Calculated properties

hybrid DFT (HSE06) run on HfZr₃Ga₄Sb₄ (I4mm) finished: volume per atom = 21.6 Å³ per atom
DFT (r2SCAN) run on Cd₄Se₃Te (R3̄m) finished: density = 6.977 g/cm^3, average nearest-neighbour interatomic distance = 2.870 angstrom, length of lattice vector a = 4.080 angstrom, cell length c = 40.33 angstrom, average Cd-site bond length (6 nearest neighbors) = 2.895 angstrom
PET-OMAD-S (machine-learned potential) run on SrGa₂H₂ (P3̄m1) finished: Hill-averaged shear modulus GH = 37.35 GPa, VRH-averaged elastic modulus E = 88.11 GPa, C11 = 118.4 GPa, C12 = 31.51 GPa, C13 = 19.74 GPa, C33 = 59.75 GPa
DFT (LDA) run on PdIn₂ (R3̄m) finished: calculated Eg = 0.00 eV
PET-MAD-S 1.6 (machine-learned potential) run on KTlAu₄Nb₂S₈ (Pm) finished: formation energy per atom = -0.68 eV per atom
DFT (r2SCAN) run on Y₄PSb₃ (Cmmm) finished: DOS near EF (about ±0.2 eV) = 0.109 states/eV per atom, Hill-averaged shear modulus GH = 43.92 GPa, VRH-averaged elastic modulus E = 108.7 GPa, isotropic Poisson ratio (VRH) = 0.237, polycrystalline longitudinal sound velocity = 4.790 km s⁻¹, vt (polycrystal) = 2.812 km s⁻¹
DFT-PBEsol run on TaNbAsSb (Pmm2) finished: formation energy per atom = -0.36 eV per atom
r2SCAN+D3(BJ)-ATM run on Ag₃InGa₂S₆ (C2/m) (remark: doubtful) finished: directionally averaged hole effective mass (harmonic mean) = 0.613 m0
optB86b-vdW run on RhNiAl2 (Pmma) finished: DOS near EF (about ±0.2 eV) = 0.423 states/eV per atom, energy per atom referenced to the P4/mmm structure = 1.72 meV per atom
DFT (LDA) run on MgTl₂Se₄ (R3̄m) finished: lowest optical phonon frequency at Γ (imaginary shown as negative) = 21.62 cm-1
hybrid DFT (HSE06) run on tin disulfide (Fd3̄m) finished: volume per atom = 23.6 Å³ per atom
DFT (LDA) run on LiNbOsGe (F4̄3m) finished: lowest optical phonon frequency at Γ (imaginary shown as negative) = 188.4 cm-1
DFT (r2SCAN) run on CuPt₄ (I4/m) finished: formation energy per atom = -0.09 eV per atom
hybrid DFT (HSE06) run on AgHBrI (Pm) finished: calculated direct band gap = 2.829 eV
DFT-PBEsol run on WGe₃O₈ (Immm) finished: volume per atom = 10.1 Å³ per atom
hybrid DFT (HSE06) run on SrMgIn₄Pd₂ (Immm) finished: volume per atom = 23.2 Å³ per atom
DFT (r2SCAN) run on TaTiN (P3̄m1) finished: ρλ along the c-axis = 17.35 10⁻¹⁶ Ω m²
DFT (LDA) run on CsCl-type LiPd finished: calculated Eg = 0.00 eV
PET-OMat-S (machine-learned potential) run on ZnAg₃Zr₄Bi₄ (I4mm) finished: bulk modulus = 64 GPa
DFT (LDA) run on BaIrGe₂ (R3̄m) finished: DOS near EF (about ±0.2 eV) = 0.594 states/eV per atom, average electron speed at the Fermi level = 4.189 10⁵ m/s, Hill-averaged shear modulus GH = 34.40 GPa, VRH-averaged elastic modulus E = 91.94 GPa, C11 = 171.9 GPa, C12 = 91.59 GPa
optB86b-vdW run on WPt₃ (I4/mmm), under 5 GPa finished: volume per atom = 15.0 Å³ per atom
hybrid DFT (HSE06) run on MgZn₄SeTe₄ (R3m) (remark: without LO-TO splitting) finished: ω_max(Γ) = 293 cm-1
DFT (r2SCAN) run on CrIr₃ (Pm3̄m), (110) in-plane biaxial strain of -0.75% (remark: without LO-TO splitting) finished: ω_max(Γ) = 208 cm-1
SevenNet-l3i5 (machine-learned potential) run on Ba₂CaSnTe₄ (P2/m) finished: volume per atom = 38.6 Å³ per atom
DFT-PBEsol run on SrCu₂Ge (R3̄m) finished: formation energy per atom = -0.28 eV per atom
hybrid DFT (HSE06) run on β-hafnium molybdate finished: volume per atom = 13.0 Å³ per atom
MACE-MPA-0 (machine-learned potential) run on CaMn2Si2N (I4/mmm) (remark: not the ground state) finished: C44 = 54.82 GPa, isotropic Poisson ratio (VRH) = 0.359
hybrid DFT (HSE06) run on Bi₂ScInO (P4/mmm) (remark: without LO-TO splitting) finished: ω_max(Γ) = 505 cm-1
DFT-PBEsol run on Ba₄Ca₂HfO₈ (I4/mmm) finished: formation energy per atom = -2.83 eV per atom
DFT (r2SCAN) run on tI16-B₂CO, under 10 GPa (remark: without LO-TO splitting) finished: ω_max(Γ) = 1263 cm-1
DFT-PBEsol run on Cs₂YLuS₄ (P3̄m1), lattice parameters set to Cs₂LaLuS₄ values finished: lowest optical phonon frequency at Γ (imaginary shown as negative) = 35.84 cm-1, direction-averaged optical dielectric constant = 5.125, static refractive index n(0) averaged over directions = 2.264, double refraction (ne − no) = -0.157
MACE-MPA-0 (machine-learned potential) run on Mg2AgInS4 (I-42m) finished: volume per atom = 24.2 Å³ per atom